Simulation summary

Crystal, Symmetry, Case, Method, Remark, Result
zinc-blende GaAs, -, "Pt replacing Ga, spin state with total moment 1 μB for defect charge 0 and 0 μB for defect charge -1", DFT-HSE06, the spin is unsure; a lower electronic state was found; such values missed their lab check, "FWHM at 0 K of the luminescence from electron capture by a centre of charge 0 0.09 eV; PL FWHM (0 K, hole capture, initial charge -1) 0.11 eV"
c-Si, -, "vanadium interstitial, spin state with total moment 3 μB for defect charge +2 and 4 μB for defect charge +1", DFT-HSE06, this level is far from its measurements; such values missed their lab check, "FWHM at 0 K of the luminescence from electron capture by a centre of charge +2 0.05 eV; PL FWHM (0 K, hole capture, initial charge +1) 0.05 eV"
monoclinic HfO2, P21/c, "As on O's site, on the O site with 4 Hf neighbours at a mean 2.20 Å, net spin 1 μB at charge +4 and 0 μB at charge +3", DFT-r2SCAN, it has rearranged away from the named sites; one charge is never the lowest (negative U); such values missed their lab check, FWHM at 0 K of the luminescence from electron capture by a centre of charge +4 0.48 eV
alpha-Al2O3, R-3c, "interstitial Au, net spin 0 μB at charge +5 and 1 μB at charge +4", DFT-HSE06, the same atoms are lower as another defect; one charge is never the lowest (negative U); an unsure charge correction; such values missed their lab check, FWHM at 0 K of the luminescence from electron capture by a centre of charge +5 0.83 eV